PET-OMat-S (machine-learned potential) gives orthorhombic Cd<sub>2</sub>Zn<sub>6</sub>SeS<sub>5</sub>Te<sub>2</sub> (Cmm2, No. 35) a heat of formation of -0.64 eV per atom.